DFT results

| Formula | Symmetry | Case | Theory | Mean outward shift of the defect site's first shell of neighbours [Å] | Largest shift of a host atom [Å] |
|---|---|---|---|---|---|
| AlB₂P₃ | No. 25 | neutral Al-site vacancy, simulation box of 48 atoms | r2SCAN | -0.236 | 0.465 |